AuRb$_3$KBr$_2$Cl (space group Pm, monoclinic) by PET-OMAD-S (machine-learned potential) => polycrystalline shear wave velocity 1.375 km s⁻¹, θ$_D$ from the mean sound velocity 135.7 K
AlGa$_3$N$_2$P$_2$(11$\bar{2}$0) slab (space group R3m, rhombohedral), 7.0 Å film by HSE06 (remark: doubtful: it includes the strain energy of another functional's geometry) => specific surface energy 0.49 J m-2